* SrTiPt2Sn (space group I-4m2): HSE06 hybrid DFT lowest zone-center optical phonon frequency (negative if imaginary) 77.09 1/cm
* ordered Mg0.75Zn0.25O (space group P-43m, No. 215), under 8 GPa pressure: DFT (PBEsol) lowest zone-center optical phonon frequency (negative if imaginary) 172.5 1/cm, mean κ_lat (T = 300 K) 38.60 W m-1 K-1, Tr(κ_L)/3 at 300 K with zero isotopic mass variance 41.77 W m-1 K-1
* Al4LuS8Sc (space group C2/m, No. 12), in the LuScIn4S8 lattice: DFT (PBEsol) lowest zone-center optical phonon frequency (negative if imaginary) 67.32 1/cm
* ordered Lu2Se2.5S0.5 (space group Pm, No. 6): DFT (PBEsol) lowest zone-center optical phonon frequency (negative if imaginary) 41.59 1/cm, average ε_∞ 7.285, long-wavelength refractive index n_∞ averaged over polarisation directions 2.699
* Al2CaNi3 (space group P6/mmm, No. 191), under 2 GPa pressure: DFT-LDA lowest zone-center optical phonon frequency (negative if imaginary) -33.40 1/cm
* LiSn2Cl5 (space group P1): HSE06 hybrid DFT lowest zone-center optical phonon frequency (negative if imaginary) 40.99 1/cm
* ordered Sc0.5Ga0.5N (space group P2/m, No. 10), +1.2% biaxial strain parallel to (100): r2SCAN meta-GGA lowest zone-center optical phonon frequency (negative if imaginary) -56.76 1/cm
* CoNi2Pd (space group R3m, No. 160), -1.2% biaxial strain parallel to (0001): r2SCAN meta-GGA lowest zone-center optical phonon frequency (negative if imaginary) 73.19 1/cm
* C3NbTiW (space group P3m1, No. 156), in the NbWSiC3 lattice: HSE06 hybrid DFT lowest zone-center optical phonon frequency (negative if imaginary) 66.23 1/cm
* MgNi2ScY (space group I-4m2, No. 119), in the MgYScPt2 lattice: HSE06 hybrid DFT lowest zone-center optical phonon frequency (negative if imaginary) 48.10 1/cm
* GeMoO8Y2 (space group I-4, No. 82): DFT (PBEsol) lowest zone-center optical phonon frequency (negative if imaginary) 93.34 1/cm
* RuSi2Zr2 (space group Immm, No. 71), uniaxially strained by +0.5% along [001]: r2SCAN meta-GGA lowest zone-center optical phonon frequency (negative if imaginary) 148.0 1/cm
* Co2NiPdZr8 (space group P422, No. 89): r2SCAN meta-GGA lowest zone-center optical phonon frequency (negative if imaginary) 75.36 1/cm
* Br2I2In2Pb (space group C2/m, No. 12): r2SCAN meta-GGA lowest zone-center optical phonon frequency (negative if imaginary) 24.09 1/cm, average ε_∞ 5.859, long-wavelength refractive index n_∞ averaged over polarisation directions 2.421
* Y3Si2 (space group R-3m): r2SCAN+D3(BJ) lowest zone-center optical phonon frequency (negative if imaginary) 75.82 1/cm
* GeS2Se4Sn2 (space group P3m1, No. 156): optB88-vdW lowest zone-center optical phonon frequency (negative if imaginary) 18.55 1/cm